Computed values

* double perovskite Ba₂NiMoO₆ (Fm3̄m): r2SCAN calculated least direct gap 2.31 eV
* strontium calcium bismuth hydride SrCaBiH (P4/nmm): HSE06 calculated least direct gap 1.67 eV
* tetragonal BaC2 (I4/mmm): HSE06 calculated least direct gap 3.47 eV
* sodium ruthenium oxide Na₃RuO₄ (C2/m): HSE06 calculated least direct gap 2.71 eV